First-principles data

| crystal | space group | case | functional | result | experiment |
|---|---|---|---|---|---|
| Cs2UO2Br4 | C2/m | - | r²SCAN | ρ 4.70 g/cm³; ΔE vs. competing phases 8 meV per atom; atomisation energy per atom 4.28 eV atom⁻¹ | - |
| Na4Cr2O8·3H2O | Fdd2 | - | r²SCAN | ρ 2.49 g/cm³; ΔE vs. competing phases -2 meV per atom; atomisation energy per atom 4.13 eV atom⁻¹ | - |
| K2MgCl4 | I4/mmm, tetragonal | - | optB86b-vdW | ρ 2.16 g/cm³; ΔE vs. competing phases 17 meV per atom | - |
| RbGa7 | R-3m, rhombohedral | - | r²SCAN+rVV10 | ρ 5.39 g/cm³; ΔE vs. competing phases -33 meV per atom; atomisation energy per atom 2.91 eV atom⁻¹; DOS at EF 0.22 per eV per atom | - |
| BiGaO3 | Pmc21, orthorhombic | - | r²SCAN | ρ 8.17 g/cm³; atomisation energy per atom 4.38 eV atom⁻¹ | - |
| Th2PaPt4 | I-42d, tetragonal | - | PBE | ρ 15.05 g/cm³; ΔE vs. competing phases 50 meV per atom; atomisation energy per atom 7.05 eV atom⁻¹; DOS at EF 1.09 per eV per atom | - |
| RaPd3Ga2 | P6/mmm, hexagonal | - | r²SCAN | ρ 9.59 g/cm³; atomisation energy per atom 3.95 eV atom⁻¹; DOS at EF 0.241 per eV per atom | - |
| Heusler Ni2MnSn | - | - | r²SCAN | ρ 8.86 g/cm³; ΔE vs. competing phases 10 meV per atom; atomisation energy per atom 4.19 eV atom⁻¹; DOS at EF 0.50 per eV per atom | - |
| LaFe2P2 | I4/mmm | - | r²SCAN | ρ 6.14 g/cm³; ΔE vs. competing phases 7 meV per atom; atomisation energy per atom 4.92 eV atom⁻¹; DOS at EF 0.43 per eV per atom | - |
| Ba3PbCl8 | Pm-3m | - | r²SCAN+rVV10 | ρ 4.01 g/cm³; ΔE vs. competing phases 26 meV per atom; atomisation energy per atom 4.30 eV atom⁻¹ | - |
| SrCdSn | P-62m, hexagonal | - | r²SCAN | ρ 6.04 g/cm³; ΔE vs. competing phases 34 meV per atom; atomisation energy per atom 2.64 eV atom⁻¹; DOS at EF 0.13 per eV per atom | - |
| Y2CI | P63/mmc | - | r²SCAN | ρ 5.79 g/cm³; ΔE vs. competing phases -35 meV per atom; atomisation energy per atom 5.21 eV atom⁻¹; DOS at EF 0.57 per eV per atom | - |
| Zn5N2Te2 | C2, monoclinic | - | r²SCAN | ρ 5.02 g/cm³; atomisation energy per atom 2.59 eV atom⁻¹ | - |
| PtGeSe | Pca21 | - | r²SCAN | ρ 10.33 g/cm³; ΔE vs. competing phases -187 meV per atom | density 10.52 g/cm³ (orthorhombic, X-ray density) |
| Pb2TiO4 | Fmm2, orthorhombic | - | r²SCAN+rVV10 | ρ 8.72 g/cm³; ΔE vs. competing phases 72 meV per atom; atomisation energy per atom 5.37 eV atom⁻¹ | - |
| CaMn2AsP | P21/m, monoclinic | - | r²SCAN+rVV10 | ρ 4.20 g/cm³; ΔE vs. competing phases 3 meV per atom; atomisation energy per atom 4.09 eV atom⁻¹ | - |
| RbFeZnAs2 | I-4m2, tetragonal | - | r²SCAN | ρ 4.97 g/cm³; ΔE vs. competing phases -27 meV per atom; atomisation energy per atom 2.96 eV atom⁻¹ | - |
| RbTiIO6 | P312 | - | r²SCAN | ρ 4.03 g/cm³; ΔE vs. competing phases 22 meV per atom; atomisation energy per atom 4.29 eV atom⁻¹ | - |
| RhHg2 | P4/mmm | - | r²SCAN | ρ 13.14 g/cm³; ΔE vs. competing phases 9 meV per atom; atomisation energy per atom 2.18 eV atom⁻¹; DOS at EF 0.31 per eV per atom | - |
| Na2BeSiO4 | I-4, tetragonal | - | r²SCAN | ρ 2.91 g/cm³; ΔE vs. competing phases 10 meV per atom; atomisation energy per atom 5.42 eV atom⁻¹ | - |
| spinel Y2CdS4 | Fd-3m, cubic | - | r²SCAN+rVV10 | ρ 3.95 g/cm³; ΔE vs. competing phases 6 meV per atom; atomisation energy per atom 5.14 eV atom⁻¹ | density 3.94 g/cm³ (spinel, calculated from X-ray cell) |
| TiOF | P21/c | no spin | r²SCAN+rVV10 | ρ 4.13 g/cm³; atomisation energy per atom 6.29 eV atom⁻¹ | TiOF (rutile, P42/mnm): density 4.22 g/cm³ (X-ray density, X-ray cell) |
| ScReC2 | P63/mmc, hexagonal | - | r²SCAN | ρ 9.90 g/cm³; ΔE vs. competing phases 1 meV per atom; atomisation energy per atom 7.15 eV atom⁻¹; DOS at EF 0.05 per eV per atom | - |
| BeMo2O7 | C2, monoclinic | - | r²SCAN | ρ 3.57 g/cm³; ΔE vs. competing phases 48 meV per atom; atomisation energy per atom 5.70 eV atom⁻¹ | - |
| Pb2CdO2I2 | C2/m, monoclinic | - | rev-vdW-DF2 | ρ 7.48 g/cm³ | - |
| Bi2Ga4O9 | Pbam, orthorhombic | - | r²SCAN | ρ 7.11 g/cm³; atomisation energy per atom 4.57 eV atom⁻¹ | - |
| Lu5YPd4 | P4/mmm, tetragonal | - | r²SCAN | ρ 10.32 g/cm³; ΔE vs. competing phases 40 meV per atom; atomisation energy per atom 4.93 eV atom⁻¹; DOS at EF 0.66 per eV per atom | - |
| BaSb2Xe5F22 | Fmmm, orthorhombic | - | r²SCAN | ρ 4.17 g/cm³; ΔE vs. competing phases -16 meV per atom; atomisation energy per atom 2.65 eV atom⁻¹ | - |
| α-lead tin fluoride | - | - | r²SCAN | ρ 6.84 g/cm³; ΔE vs. competing phases 4 meV per atom; atomisation energy per atom 4.09 eV atom⁻¹ | density 6.57 g/cm³ (tetragonal, X-ray density) |
| Y2RuI2 | P21/m | no spin | r²SCAN+rVV10 | ρ 5.89 g/cm³; atomisation energy per atom 4.58 eV atom⁻¹; DOS at EF 0.111 per eV per atom | - |
| SrPdS2 | Cmcm, orthorhombic | - | r²SCAN | ρ 4.56 g/cm³; ΔE vs. competing phases 87 meV per atom | - |
| NaSc2BF2 | P-3m1, trigonal | - | r²SCAN | ρ 3.21 g/cm³; atomisation energy per atom 4.83 eV atom⁻¹ | - |